Calculated properties

Calculations on the 13 O atoms (those within 4 Å of the defect) at an O vacancy holding one H (charge +1; as H on metal; the missing O was bonded to 2 In and 1 Zn; nearest metals In at 2.0 Å, In at 2.2 Å, Zn at 2.6 Å, Ga at 3.4 Å and Ga at 3.6 Å) in amorphous InGaZnO4 with r2SCAN meta-GGA (remark: not checked against measurements; a learned potential made the glass; includes a lasting rearrangement of the glass; without the cell's charged background, about 0.2 eV higher per unit of positive charge) yield an average defect-induced change in the initial-state O 1s binding energy of the same atoms of 0.09 eV.
With CCSD(T)//ωB97X-D3(BJ), we obtain for the NCO⁺ + Al(NCO)2 + 2e⁻ fragmentation channel of gas-phase Al(NCO)3 under electron impact (remark: not checked against measurements) a 0 K thermochemical threshold energy of 17.03 eV.